DFT results

r2SCAN with semicore states predicts that an O atom (bonded to 1 In, 1 Ga and 2 Zn at 1.91 to 2.32 Å) in amorphous In-Ga-Zn-O (In:Ga:Zn = 3:1:1) (pristine structure from quench run 2) (remark: such values missed their lab check; a learned potential made the glass) has a NQCC C_Q for ¹⁷O of -2.94 MHz.
r2SCAN meta-GGA predicts that an O atom (bonded to 2 Ga and 1 Zn at 1.86 to 2.04 Å) (the lower in coupling of 2 such) in amorphous Ga-Zn oxide (Ga:Zn = 5:1) (defect-free, quenched sample 2) (remark: such values missed their lab check; a learned potential made the glass) has a NQCC C_Q for ¹⁷O of 5.38 MHz and a quadrupole asymmetry parameter η of 0.27.